Computed values

LDA gives ScAl2N3 [P3m1] (at 8 GPa) a computed lowest direct band-gap energy E_dir of 3.003 eV. HSE06 gives CsKSe [#216] (on the lattice of CsKS) a computed lowest direct band-gap energy E_dir of 3.482 eV.